DFT-r2SCAN predicts that vacancy-assisted Al migration in hexagonal vanadium(III) nitride in P$\bar{6}$m2 (V-site substitutional–vacancy pair, vacancy also on the V site) (remark: a structure wasn't relaxed in its final electronic state) has a Bader charge on Al at the saddle point of 2.49 e, a local magnetic moment on Al in the transition state of 0.01 μB, a V$_{rel}$ (saddle point) of 1.5 Å^3, a shortest Al-N interatomic distance at the saddle point of 2.03 angstrom and a shortest Al-V interatomic distance at the saddle point of 2.64 angstrom.

r²SCAN on r²SCAN+rVV10 geometries gives a surface Al atom (bonded to 3 O, and to Cl of the adsorbate; 0.5 Å above the adsorbate-free surface's top heavy atom; one of 2 alike) beside the adsorbed product of the step HfCl3* → HfCl2* + Cl* (earlier: HfCl4 dissociates at its bond to Cl) on bare α-Al$_{2}$O$_{3}$ (0001) substrate (areal coverage of 0.73 per square nanometer) (remark: the product may have lower forms) an Al Bader charge (ground state) of 2.47 e, an Al Bader charge (core-hole state, incl. hole charge) of 2.89 e and a spread of the Al 2p3/2 initial-state shifts across like atoms (highest minus lowest) of 0.51 eV.

r²SCAN (VASP) gives Al_Si at the ESF on the (111) plane in cubic elemental silicon in Fd$\bar{3}$m (q = -1) a net atomic charge of Al from Bader analysis, site nearest the fault plane of 1.9 e, a d$_{min}$(Al–Si) at the site closest to the fault plane of 2.414 angstrom, an off-center displacement of Al at the site closest to the fault plane of 0.01 angstrom, a Bader charge of Al far from the fault of 1.9 e, a minimum Al–Si distance far from the fault plane of 2.412 angstrom and an off-center displacement of Al far from the fault of 0.00 angstrom.

DFT-r2SCAN predicts that S on N's site next to a vacancy of Al in wurtzite AlN in P63mc (charge -2, atom: Al with 3 N at 1.87 to 1.88 Å and 1 S at 2.20 Å, 2.2 Å from the defect) has a net Bader charge on Al in the ground state of 2.37 e and a change in Al Bader charge relative to the perfect crystal of -0.03 e.